Computed values

| Crystal | Symmetry | Case | Method | Remark | Result |
|---|---|---|---|---|---|
| ordered Hf0.5Zr0.5O2 | Pc | Cu substituting for Hf (Cu_Hf), polar orthorhombic phase, Hf and Zr in alternate (001) planes, charge +2, spin 3/2, about C1 symmetry, nucleus: O with 2 Hf at 2.09 to 2.14 Å, 1 O at 2.19 Å and 1 Zr at 2.19 Å, 5.66 Å from the atom with the most spin | r²SCAN on HSE06 geometries | a lower, rearranged state exists | ¹⁷O quadrupole coupling constant -4.87 MHz; spin density integrated over the atom's Voronoi cell 0.356 electrons |
| surface dissociation step CH2NH2* + * → CH2NH* + H* on Al/Sc-terminated Al3Sc(111) | - | - | rev-vdW-DF2 | this method missed its lab check | transition-state energy relative to the adsorbed reactant 1.05 eV |
| oxidative addition Ni(CO)3(g) + CH4(g) → NiH(CH3)(CO)3(g) | - | - | ωB97X-D3(BJ) | - | entropy of activation at 298 K and 1 bar (singlet pathway, from separated reactants) -132.0 J/(mol K); ΔZPE‡ (singlet, relative to separated reactants) -3.5 kJ mol⁻¹ |
| CH3C adsorbed on Mo(321) | - | surface cell area 1.11 nm² | optB88-vdW//rev-vdW-DF2 | a forced packing, past saturation | integral formation energy per adsorbate at 13.5 nm⁻², CH4(g)/H2(g) references 2.34 eV |